DFT results

rhombohedral LiSc2BiO6 in R3, -2.25% biaxial strain in the (0001) plane by BEEF-vdW (remark: doubtful) → effective mass of electrons 0.78 m_0
triclinic C8H9ClN2O3 in P-1 by r2SCAN+D4 (remark: doubtful) → effective mass of electrons 5.05 m_0
RbSeO4F in P-1 by PBEsol+D3 → effective mass of electrons 2.95 m_0
monoclinic C3H5AuFN in P2_1/m by rVV10 → effective mass of electrons 1.66 m_0